We ran SevenNet-0+D3(BJ) (machine-learned potential) on In2Ga2S3Se in R3m (+2% biaxial strain in the (0001) plane) and found that its energy relative to the unstrained cell is 6.493 meV/atom and its mean in-plane stress, positive in tension is 2.002 GPa.